Computed values

ordered Cs₀.₅Li₀.₅Se (P6₃/mmc) was studied in GGA-PBEsol, where its direction-averaged hole mass m_h (harmonic mean) equals 0.981 m_e.